{"formula": "Ge2SeS", "sg": "Pmc21", "xc": "r2SCAN+rVV10", "ΔE_f [eV per atom]": -0.2}
{"formula": "SrCu3Sn4O12", "sg": "Im-3", "xc": "r2SCAN+U", "wavenumber of the softest optical phonon [cm^-1]": 117}
{"formula": "Sr2SnSe4", "sg": "Ama2", "xc": "r2SCAN+rVV10", "ΔE_f [eV per atom]": -1.5}
{"formula": "Ca4CdS5", "sg": "R3m", "xc": "Boltzmann equation in the hybrid HSE06", "off-diagonal share of the lattice thermal conductivity at 300 K in an HSE06 BTE calculation [%]": 2.96, "κ_ph anisotropy ratio (max/min, 300 K, HSE06-BTE)": 2.83, "κ_L along the lowest-κ direction at 300 K (HSE06, BTE) [W/mK]": 2.78, "average phonon linewidth-to-frequency ratio at 300 K from the Boltzmann transport equation with HSE06 [%]": 1.63, "orientation-averaged phonon thermal conductivity at 300 K calculated with the HSE06 hybrid functional [W/mK]": 6.2}
{"formula": "antiperovskite La3InO", "xc": "phonons alone in r2SCAN, at 300 K", "electronic mean free path ℓ at T = 300 K from r²SCAN, with any spin–orbit coupling correction included [nm]": 7.5, "phonon-limited electrical resistivity at 300 K [micro-ohm cm]": 26.64}
{"formula": "sodium metasilicate (Na2SiO3)", "sg": "Cmc21", "xc": "HSE06", "calculated band gap [eV]": 5.8}
{"formula": "Hf2NbC", "sg": "R-3m", "case": "(0001) surface", "xc": "r²SCAN", "surface energy per unit area [J/m2]": 2.0}
{"formula": "lithium thiogallate (LiGaS2)", "sg": "Pna21", "xc": "r²SCAN", "ε(0)": 7}
{"formula": "La2SnO", "sg": "Cmcm", "xc": "r²SCAN", "ΔE_f [eV per atom]": -2.1}
{"formula": "MgCdZn2S4", "sg": "I-42m", "xc": "full matrix elements in PBEsol, on HSE06's bands", "μ_n computed using full matrix elements [cm²/Vs]": 320}
{"formula": "BaAg2GeTe4", "sg": "I222", "xc": "Boltzmann equation in r2SCAN+rVV10", "⟨Γ/ω⟩ (phonon BTE, r2SCAN, 300 K) [%]": 38.95}
{"formula": "RuPt8", "sg": "I4/mmm", "xc": "r²SCAN", "compression modulus [GPa]": 258}
{"formula": "CdZn3O4", "sg": "P3m1", "xc": "Boltzmann equation in r2SCAN", "fraction of the phonon thermal conductivity carried by interband tunneling at 300 K (r2SCAN BTE) [%]": 1.02, "κ_L anisotropy (max/min) at 300 K from the r²SCAN phonon BTE": 2.14, "300 K lattice thermal conductivity (LTC) in the lowest-κ direction from r2SCAN Boltzmann transport calculations [W/mK]": 7.17, "⟨Γ/ω⟩ (phonon BTE, r2SCAN, 300 K) [%]": 1.22, "lattice thermal conductivity (κ_xx + κ_yy + κ_zz)/3 at 300 K in r2SCAN [W/mK]": 12.6}
{"formula": "Ca2Pt3Sn5", "sg": "Cmc21", "case": "(041) facet", "xc": "r²SCAN", "surface energy per unit area [J/m2]": 0.8}
{"formula": "Cs2BeO2", "sg": "P21/c", "xc": "r2SCAN+rVV10", "net magnetization [μB per atom]": 0.0}
{"formula": "Ag2GaAlS4", "sg": "I-4", "case": "(101) surface", "xc": "r²SCAN", "surface energy per unit area [J/m2]": 0.5}